Calculated properties

1. ordered In<sub>0.25</sub>Ga<sub>0.5</sub>Al<sub>0.25</sub>Sb (#82): vdW-DF-cx ΔE<sub>f</sub> -0.12 eV/atom
2. Cd6Te5S (I222): PET-OMat-S (machine-learned potential) ΔE<sub>f</sub> -0.38 eV/atom